Calculated properties

Crystal	Space group	Case	Functional	Result
zincblende AlP	-	under uniaxial strain of -1% in the [111] direction	GFN1-xTB (tight binding)	energy relative to the unstrained cell 0.748 meV/atom; uniaxial stress, positive in tension -1.162 GPa
rocksalt BaTe	-	under uniaxial strain of +1.5% in the [001] direction	PBEsol	energy relative to the unstrained cell 2.026 meV/atom; uniaxial stress, positive in tension 1.038 GPa
galena (PbS)	Fm-3m	+3% biaxial strain in the (001) plane	PET-OMAD-S (machine-learned potential)	energy relative to the unstrained cell 18.92 meV/atom; mean in-plane stress, positive in tension 3.620 GPa
ordered Mg$_{0.5}$Zn$_{0.5}$O	P4/mmm	+0.8% biaxial strain parallel to (110)	PBEsol	energy relative to the unstrained cell 0.991 meV/atom; mean in-plane stress, positive in tension 2.227 GPa
c-BN	-	-1.5% biaxial strain parallel to (001)	PET-OMat-S+D3(BJ) (machine-learned potential)	energy relative to the unstrained cell 7.395 meV/atom; mean in-plane stress, positive in tension -13.68 GPa
hexagonal La2O3	P-3m1	+0.5% uniaxial strain along [11-20]	PET-MAD-S 1.6 (machine-learned potential)	energy relative to the unstrained cell 0.040 meV/atom; uniaxial stress, positive in tension 0.228 GPa
2H-SiC	P6$_{3}$mc	-1.5% biaxial strain parallel to (10$\bar{1}$0)	PET-OMat-S+D3(BJ) (machine-learned potential)	energy relative to the unstrained cell 8.131 meV/atom; mean in-plane stress, positive in tension -8.649 GPa
Li$_{2}$PdO$_{2}$	Immm	[010] axis strained by -2.25%, remaining dimensions unchanged	PBE	energy relative to the unstrained cell 2.488 meV/atom; uniaxial stress, positive in tension -3.370 GPa
ringwoodite (Mg$_{2}$SiO$_{4}$)	-	-0.8% biaxial strain parallel to (001)	PBEsol	energy relative to the unstrained cell 1.545 meV/atom; mean in-plane stress, positive in tension -3.019 GPa
ordered ZnS$_{0.5}$Se$_{0.5}$	P$\bar{4}$m2	+3% biaxial strain parallel to (001)	PBE+D3(BJ)	energy relative to the unstrained cell 8.657 meV/atom; mean in-plane stress, positive in tension 2.212 GPa
ordered AlAs$_{0.5}$Sb$_{0.5}$	P$\bar{4}$m2	-2% biaxial strain parallel to (001)	rSCAN	energy relative to the unstrained cell 6.983 meV/atom; mean in-plane stress, positive in tension -2.185 GPa
wurtzite ZnO	P6$_{3}$mc	+2.25% biaxial strain parallel to (0001)	Tersoff (force field)	energy relative to the unstrained cell 8.228 meV/atom; mean in-plane stress, positive in tension 4.962 GPa
ordered Ge$_{0.25}$Si$_{0.75}$	P$\bar{4}$m2	strained +4.5% in shear between [110] and [001]	LAK	energy relative to the unstrained cell 11.15 meV/atom; shear stress 3.744 GPa
zincblende ZnS	F$\bar{4}$3m	under uniaxial strain of +0.5% in the [111] direction	AM05	energy relative to the unstrained cell 0.178 meV/atom; uniaxial stress, positive in tension 0.548 GPa
rocksalt TiC	Fm$\bar{3}$m	-1.2% biaxial strain parallel to (001)	MACE-MPA-0 (machine-learned potential)	energy relative to the unstrained cell 6.417 meV/atom; mean in-plane stress, positive in tension -8.677 GPa
zincblende AlSb	-	under uniaxial strain of +3% in the [110] direction	PBE+D3	energy relative to the unstrained cell 6.182 meV/atom; uniaxial stress, positive in tension 2.213 GPa
AlBP$_{2}$	R3m	-1.5% biaxial strain parallel to (11$\bar{2}$0)	PBE	energy relative to the unstrained cell 5.926 meV/atom; mean in-plane stress, positive in tension -3.948 GPa
211 MAX phase Ti$_{2}$AlC	-	biaxially strained by +3% in the (0001) plane, cell otherwise fixed	CHGNet 0.3.0 (machine-learned potential)	energy relative to the unstrained cell 20.25 meV/atom; mean in-plane stress, positive in tension 7.087 GPa
vacancy-ordered double perovskite Cs$_{2}$TiCl$_{6}$	-	biaxially strained by +1.6% in the (001) plane, cell otherwise fixed	PET-OMAD-S (machine-learned potential)	energy relative to the unstrained cell 1.256 meV/atom; mean in-plane stress, positive in tension 0.404 GPa
cubic GaAs	-	[110] axis strained by +2.4%, remaining dimensions unchanged	bond-order (force field)	energy relative to the unstrained cell 5.310 meV/atom; uniaxial stress, positive in tension 3.076 GPa
B$_{2}$NP	P3m1	strained +3.6% in shear between [11$\bar{2}$0] and [1$\bar{1}$00]	RPBE	energy relative to the unstrained cell 5.982 meV/atom; shear stress 5.838 GPa
purple plague (AuAl2)	Fm-3m	+1.6% biaxial strain in the (110) plane, other dimensions held	PET-OMat-S (machine-learned potential)	energy relative to the unstrained cell 3.514 meV/atom; mean in-plane stress, positive in tension 2.145 GPa
rock-salt BaS	Fm-3m	-2% biaxial strain in the (001) plane	PET-OMAD-S (machine-learned potential)	energy relative to the unstrained cell 9.445 meV/atom; mean in-plane stress, positive in tension -2.508 GPa
AlB$_{3}$N$_{4}$	P$\bar{4}$m2	-1.5% biaxial strain parallel to (100)	PBE+D3(BJ)	energy relative to the unstrained cell 8.599 meV/atom; mean in-plane stress, positive in tension -13.29 GPa